DFT results

We ran r2SCAN on Hg4NaPd3Tl in P6/mmm and found that its bulk modulus is 67 GPa.

We ran r²SCAN+rVV10 on As2Cd2Mg in P-3m1 and found that its bulk modulus is 62 GPa.

We ran r2SCAN on CuKLu2O4 in P-3m1 and found that its bulk modulus is 108 GPa.

When Hf11Mg4N16 in I4/mmm is calculated with r2SCAN, the bulk modulus is 239 GPa.

We ran r2SCAN on O6Sc5 in C2/m and found that its bulk modulus is 166 GPa.

When Zr3TiTa16N24 in P312 is calculated with r2SCAN, the bulk modulus is 295 GPa.

We ran r2SCAN on Li5Pd4Pt in P-6m2 and found that its bulk modulus is 95 GPa.

When RbScO2 in P63/mmc is calculated with r²SCAN+rVV10, the bulk modulus is 110 GPa.